Simulation summary

tetragonal cesium potassium iodide (CsKI2) (space group P4/mmm) was studied in PBEsol+D3 (remark: doubtful: it includes the strain energy of another functional's geometry), where its energy of mixing from KI and CsI in the Fm-3m structure equals 31.64 meV/atom.